RuAl7 in P4/mmm was studied in r2SCAN (remark: without LO-TO splitting), where its highest-frequency Γ mode without LO–TO splitting equals 367 cm-1.

Within HSE06, AlBN2 in Cm (+1% biaxial strain in the (100) plane, other dimensions held) is found to have a theoretical band-gap energy of 4.1 eV.